Q: What does hybrid DFT (HSE06) give for monoclinic BiLaO₄ (space group C2/c)?
A: The formation energy from the elements is -2.0 eV/atom.

Q: What does AM05 give for hexagonal dihafnium selenide (space group P6₃/mmc)?
A: The formation energy from the elements is -0.8 eV/atom.

Task: estimate the DFT (r2SCAN) result for rhombohedral Li₂Lu₂Pd₂SiSn (space group R3m).
Answer: formation energy from the elements -0.8 eV/atom

Task: estimate the RPA@r²SCAN result for Zr2WCr2Mo (space group C2/m).
Answer: formation energy from the elements -0.1 eV/atom

Task: estimate the DFT (PBEsol) result for orthorhombic Ag₂HfRb₂S₄ (space group C222).
Answer: formation energy from the elements -1.1 eV/atom

Q: What does hybrid DFT (HSE06) give for monoclinic I₂OPb₃Se (space group Cm)?
A: The formation energy from the elements is -0.7 eV/atom.

Task: estimate the MS-B86bl result for tetragonal Ag₂Au₅Mg (space group I4/mmm) (remark: doubtful: it includes the strain energy of another functional's geometry).
Answer: formation energy from the elements -0.3 eV/atom

Q: What does DFT (PBEsol) give for Hf2ZnO (space group Cmcm)?
A: The formation energy from the elements is -1.3 eV/atom.

Q: What does DFT-LDA give for monoclinic FeNiPt₂ (space group P2/m)?
A: The formation energy from the elements is -0.1 eV/atom.

Q: What does DFT (r2SCAN) give for Cs2SiF2Br2Cl2 (space group Fmmm)?
A: The formation energy from the elements is -2.2 eV/atom.

Task: estimate the SevenNet-l3i5 (machine-learned potential) result for monoclinic sodium trichlorostannate (space group Pm).
Answer: formation energy from the elements -1.3 eV/atom

Q: What does MACE-MPA-0 (machine-learned potential) give for tetragonal Mg₄O₅Sn (space group I4)?
A: The formation energy from the elements is -2.4 eV/atom.

Q: What does DFT (PBEsol) give for tetragonal CLa₅Se₄ (space group I4)?
A: The formation energy from the elements is -1.6 eV/atom.

Task: estimate the DFT (r2SCAN) result for CuGaSe2 (space group P42/m).
Answer: formation energy from the elements -0.4 eV/atom
In experiments on CuGaSe2 (I-42d), the formation enthalpy is -316.6 kJ/mol.

Q: What does DFT (PBEsol) give for rhombohedral O₉Sr₃Y₄ (space group R3)?
A: The formation energy from the elements is -3.3 eV/atom.

Task: estimate the mBEEF result for AuCu5Sn2 (space group Pmm2) (remark: doubtful: it includes the strain energy of another functional's geometry).
Answer: formation energy from the elements -0.1 eV/atom

Q: What does DFT (r2SCAN) give for monoclinic Co₃Pd₂V (space group C2/m) (remark: doubtful: it includes the strain energy of another functional's geometry)?
A: The formation energy from the elements is 0.0 eV/atom.

Q: What does DFT (r2SCAN) give for hexagonal Cd₃Ga₃Ge₂Pt (space group P6̄2m)?
A: The formation energy from the elements is 0.0 eV/atom.

Q: What does DFT (PBEsol) give for InGa2NAs2 (space group P3m1)?
A: The formation energy from the elements is 0.0 eV/atom.

Task: estimate the MACE-MPA-0 (machine-learned potential) result for tetragonal HfO₆Pb₂Sn (space group P4/mmm).
Answer: formation energy from the elements -2.1 eV/atom

Q: What does hybrid DFT (HSE06) give for SiSe (space group P63mc) (remark: doubtful: it includes the strain energy of another functional's geometry)?
A: The formation energy from the elements is 0.3 eV/atom.

Q: What does DFT (PBEsol) give for Ti15Cd6Bi2As (space group Fmmm)?
A: The formation energy from the elements is -0.2 eV/atom.

Task: estimate the DFT (r2SCAN) result for trigonal InN₆Sc₄Y (space group P3m1).
Answer: formation energy from the elements -1.7 eV/atom

Q: What does SCAN give for tetragonal BaS₂Y₂ (space group I4/mmm) (remark: doubtful: it includes the strain energy of another functional's geometry)?
A: The formation energy from the elements is -1.5 eV/atom.

Q: What does DFT-LDA give for rhombohedral Al₄Ni₂Ru (space group R3m) (remark: doubtful: it includes the strain energy of another functional's geometry)?
A: The formation energy from the elements is -0.2 eV/atom.

Q: What does DFT (PBEsol) give for monoclinic As₂Be₄KP (space group C2/m) (remark: doubtful: it relaxed to a cell whose proportions differ from the given one's by over 8%)?
A: The formation energy from the elements is -0.2 eV/atom.

Q: What does WC give for RuGeO4 (space group Cmmm) (remark: doubtful: it includes the strain energy of another functional's geometry)?
A: The formation energy from the elements is -1.3 eV/atom.

Q: What does rMS-RPBEl give for tetragonal NiPtRu₂Si₂ (space group P4/mmm)?
A: The formation energy from the elements is -0.3 eV/atom.

Q: What does PET-OMat-S (machine-learned potential) give for trigonal CN₄Ta₃V₂ (space group P3m1)?
A: The formation energy from the elements is -1.0 eV/atom.

Q: What does DFT (r2SCAN) give for monoclinic Ca₂ClN₂ (space group C2/c)?
A: The formation energy from the elements is -1.4 eV/atom.

Q: What does hybrid DFT (HSE06) give for orthorhombic BeMgSe₄Zn₂ (space group Ama2)?
A: The formation energy from the elements is -1.0 eV/atom.

Q: What does DFT-LDA give for Ni3Pd2Al (space group C2/m) (remark: doubtful: it includes the strain energy of another functional's geometry)?
A: The formation energy from the elements is -0.2 eV/atom.